{"formula": "NbCl5 on unpassivated TiN(100)", "case": "adsorbed as the whole molecule, 0.86 per square nanometre", "xc": "r²SCAN+rVV10", "remark": "this method missed its lab check", "adsorption energy (negative if bound) [eV]": -5.25}
{"formula": "N2H4 adsorbed on the Mo(110) surface precovered with 8.9 × 10^14 Cl atoms/cm²", "case": "supercell area of 1.12 nm²", "xc": "r²SCAN+rVV10//rev-vdW-DF2", "remark": "the same calculation in rev-vdW-DF2 missed its lab check on clean surfaces; the layer rearranges into a higher form than its reference, and a lower one may exist", "adsorption energy (negative if bound) [eV]": -0.48, "change in adsorption energy from the clean surface (positive if weaker) [eV]": 1.40}
{"formula": "EtCOOH adsorbed on bare Rh(111)", "case": "adsorbed as the whole molecule, 1.01 per square nanometre", "xc": "r²SCAN+rVV10", "remark": "this method missed its lab check", "adsorption energy (negative if bound) [eV]": -1.07}
{"formula": "1,2,4-triazole adsorbed on dried amorphous SiO2, with strained, exposed Si and 1.4 free OH per nm²", "case": "adsorbed as the whole molecule, 0.69 per square nanometre", "xc": "rev-vdW-DF2//r²SCAN+rVV10", "remark": "the same calculation in r2SCAN+rVV10 missed its lab check; one small patch, and a learned potential made the glass; the surface is metastable, as it has a lower form", "adsorption energy (negative if bound) [eV]": -1.64}
{"formula": "C2H4 adsorbate on the NiAl(110) slab with mixed Al–Ni termination and a pre-existing adlayer of 4.3 CN units per nm²", "case": "supercell area of 0.94 nm²", "xc": "RPBE//rev-vdW-DF2", "remark": "the same calculation in rev-vdW-DF2 missed its lab check on clean surfaces; the search may have missed a lower arrangement of the layer", "adsorption energy (negative if bound) [eV]": 0.10, "change in adsorption energy from the clean surface (positive if weaker) [eV]": -0.01}
{"formula": "cyclo-[CH2CH2CH2CH2CHCH] on Si-terminated Mo5Si3(110)", "xc": "rev-vdW-DF2", "remark": "this method missed its lab check", "adsorption energy (negative if bound) [eV]": -1.44, "formation energy (against CH4(g) and H2(g)) [eV]": 3.79}
{"formula": "Br adatom on Si-terminated C54-TiSi2(111) with 8.8 preadsorbed Si atoms per nm²", "case": "supercell area of 1.36 nm²", "xc": "optB88-vdW//rev-vdW-DF2", "remark": "the same calculation in rev-vdW-DF2 missed its lab check on clean surfaces", "adsorption energy (negative if bound) [eV]": -2.73, "change in adsorption energy from the clean surface (positive if weaker) [eV]": 0.11}
{"formula": "CH3NCH2 adsorbed on the Al/Sc-terminated Al3Sc(111) surface", "xc": "rev-vdW-DF2", "remark": "this method missed its lab check", "adsorption energy (negative if bound) [eV]": -2.03, "formation energy (against CH4(g), NH3(g) and H2(g)) [eV]": 1.08}
{"formula": "SiH(NMe2)3 adsorbed on Ge(100)-(2×1), with one Cl on each dimer atom", "case": "coverage 0.78 per nm², intact", "xc": "rev-vdW-DF2//r²SCAN+rVV10", "remark": "not checked against measurements; the gap nearly closes, so it's sensitive to the cell and method", "adsorption energy (negative if bound) [eV]": -0.49}
{"formula": "SiH4 on clean anatase TiO2(101)", "case": "adsorbed as the whole molecule, 0.86 per square nanometre", "xc": "rev-vdW-DF2//r²SCAN+rVV10", "remark": "not checked against measurements", "adsorption energy (negative if bound) [eV]": -0.28}
{"formula": "(CH3)3CNH2 adsorbed on Si-terminated TaSi2(10-12)", "xc": "optB88-vdW//rev-vdW-DF2", "remark": "the same calculation in rev-vdW-DF2 missed its lab check", "adsorption energy (negative if bound) [eV]": -1.20, "formation energy (against CH4(g), NH3(g) and H2(g)) [eV]": 1.40}
{"formula": "GaCl3 on an a-Al2O3 surface with an OH density of 7.2 nm⁻²", "case": "adsorbed as the whole molecule, 0.90 per square nanometre", "xc": "r²SCAN+rVV10 in VASP", "remark": "not checked against measurements; one small patch, and a learned potential made the glass; counts from the monomer, though the vapour can be largely dimers; the surface is metastable, as it has a lower form; a bond of the surface opens", "adsorption energy (negative if bound) [eV]": -2.25}
{"formula": "ZrCl4 adsorbed on the bare (0001) facet of Ru", "case": "adsorbed as the whole molecule, 0.99 per square nanometre", "xc": "r²SCAN+rVV10", "remark": "this method missed its lab check", "adsorption energy (negative if bound) [eV]": -3.24}
{"formula": "adsorbed CH4 on the Mo–Si-terminated t-MoSi2(110) surface (t = tetragonal)", "xc": "r²SCAN+rVV10//rev-vdW-DF2", "remark": "the same calculation in rev-vdW-DF2 missed its lab check", "adsorption energy (negative if bound) [eV]": -0.28}
{"formula": "NEt3 adsorbed on Si(100)-(2×1), with one Cl on each dimer atom", "case": "coverage 0.85 per nm², intact", "xc": "ωB97M-V//r²SCAN+rVV10", "remark": "not checked against measurements", "adsorption energy (negative if bound) [eV]": -0.47}
{"formula": "Cl(ads) on Al-terminated gamma-TiAl(110)", "xc": "RPBE//rev-vdW-DF2", "remark": "the same calculation in rev-vdW-DF2 missed its lab check", "adsorption energy (negative if bound) [eV]": -3.24, "formation energy (against HCl(g) and H2(g)) [eV]": -1.04}
{"formula": "atomic O adsorbed on fluorinated monoclinic ZrO2(-111), with 18.0 F per nm²", "case": "θ = 0.75 nm⁻²", "xc": "HSE06-D3//r²SCAN+rVV10", "remark": "not checked against measurements; the surface is metastable, as it has a lower form; a bond of the surface opens", "adsorption energy (negative if bound) [eV]": -1.42, "adsorption energy (against half a free O2 molecule) [eV]": 1.30}
{"formula": "HfCl4 adsorption on fluorinated rutile-phase GeO2(110) (5.6 F_t and 5.6 F_br per nm²)", "case": "adsorbed as the whole molecule, 0.93 per square nanometre", "xc": "ωB97M-V//r²SCAN+rVV10", "remark": "not checked against measurements; depends on the slab's thickness", "adsorption energy (negative if bound) [eV]": -0.61}
{"formula": "CoF2 adsorbed on the Co/Si-terminated CoSi(100) surface", "xc": "rev-vdW-DF2", "remark": "this method missed its lab check; some starts fell apart, so it may be short-lived", "adsorption energy (negative if bound) [eV]": -3.10, "formation energy (against Co(s), HF(g) and H2(g)) [eV]": -0.63}
{"formula": "HfCl4 on hydroxylated bixbyite In2O3(111) with 3.4 bridging OH per nm²", "case": "adsorbed as the whole molecule, 0.56 per square nanometre", "xc": "RPA@PBEsol//r²SCAN+rVV10", "remark": "not checked against measurements; at best metastable, as a reacted form is lower in r2SCAN+rVV10; a bond of the surface opens", "adsorption energy (negative if bound) [eV]": -2.81}
{"formula": "MeCp-precovered Ir(111) (1.9 ligands/nm²) with adsorbed HCHO", "case": "supercell area of 1.61 nm²", "xc": "RPBE//rev-vdW-DF2", "remark": "the same calculation in rev-vdW-DF2 missed its lab check on clean surfaces", "adsorption energy (negative if bound) [eV]": -0.12}
{"formula": "Al(CH3)3 adsorbed on Al-terminated RuAl(100) precovered with 1.9 tmm per nm²", "case": "1.07 nm² cell, tmm: trimethylenemethane", "xc": "r²SCAN+rVV10//rev-vdW-DF2", "remark": "the same calculation in rev-vdW-DF2 missed its lab check on clean surfaces", "adsorption energy (negative if bound) [eV]": -1.76, "change in adsorption energy from the clean surface (positive if weaker) [eV]": -0.05}
{"formula": "SiCl2I2/CoSi2(111) (Si-terminated)", "xc": "r²SCAN+rVV10//rev-vdW-DF2", "remark": "the same calculation in rev-vdW-DF2 missed its lab check", "adsorption energy (negative if bound) [eV]": -0.59, "formation energy (against HCl(g), SiH4(g), HI(g) and H2(g)) [eV]": -3.57}
{"formula": "NF3* on hexagonal La2O3(0001) hydroxylated to 10.0 OH per nm²", "case": "adsorbed as the whole molecule, 0.83 per square nanometre", "xc": "ωB97M-V//r²SCAN+rVV10", "remark": "not checked against measurements; one of several forms of this termination; the surface is metastable, as it has a lower form; at best metastable, as a reacted form is lower in r2SCAN+rVV10", "adsorption energy (negative if bound) [eV]": -0.29}
{"formula": "SiF3N(CH3)2/PtSi(011), Si-terminated, axes b < a < c", "xc": "RPBE//rev-vdW-DF2", "remark": "the same calculation in rev-vdW-DF2 missed its lab check", "adsorption energy (negative if bound) [eV]": 0.25, "formation energy (against CH4(g), NH3(g), SiH4(g), HF(g) and H2(g)) [eV]": -1.40}
{"formula": "O2 adsorbed on hydroxylated monoclinic HfO2(001), with 7.6 bridging OH per nm²", "case": "coverage 0.95 per nm², intact", "xc": "rev-vdW-DF2//r²SCAN+rVV10", "remark": "not checked against measurements", "adsorption energy (negative if bound) [eV]": -0.13}
{"formula": "ZnCl2 on wurtzite ZnO(0001) hydroxylated with 5.6 bridging OH per square nanometre", "case": "adsorbed as the whole molecule, 0.92 per square nanometre", "xc": "RPBE-D3//r²SCAN+rVV10", "remark": "not checked against measurements; the slab has an unscreened polarization field; a bond of the surface opens", "adsorption energy (negative if bound) [eV]": -2.49}
{"formula": "CpH adsorbed on Si/Ti-terminated Ti5Si3(0001)", "xc": "optB88-vdW//rev-vdW-DF2", "remark": "the same calculation in rev-vdW-DF2 missed its lab check; the program warned about an electronic state", "adsorption energy (negative if bound) [eV]": -2.10, "formation energy (against CH4(g) and H2(g)) [eV]": 3.88}
{"formula": "Al(C2H5)3 adsorbed on the Al-terminated (001) face of θ-CuAl2 after preadsorption of 4.1 C2H5 species per nm²", "case": "supercell area of 1.46 nm²", "xc": "r²SCAN+rVV10//rev-vdW-DF2", "remark": "the same calculation in rev-vdW-DF2 missed its lab check on clean surfaces; the surface itself rearranges", "adsorption energy (negative if bound) [eV]": -0.69}
{"formula": "ZrCl4 adsorbed on bare AlN(10-10)", "case": "coverage 1.08 per nm², intact", "xc": "rev-vdW-DF2//r²SCAN+rVV10", "remark": "not checked against measurements", "adsorption energy (negative if bound) [eV]": -4.86}
{"formula": "H2O adsorbed on the bare (111) facet of Au", "case": "adsorbed as the whole molecule, 0.86 per square nanometre", "xc": "rev-vdW-DF2", "remark": "the same calculation in r2SCAN+rVV10 missed its lab check; the real surface's reconstruction is left out", "adsorption energy (negative if bound) [eV]": -0.24}
{"formula": "HfF4/H/Si0.5Ge0.5(100)-(2×1) with 1 ML H, i.e. one H per surface dimer atom", "case": "adsorbed as the whole molecule, 0.82 per square nanometre", "xc": "HSE06-D3//r²SCAN+rVV10", "remark": "not checked against measurements; one random arrangement of the alloy", "adsorption energy (negative if bound) [eV]": -0.64}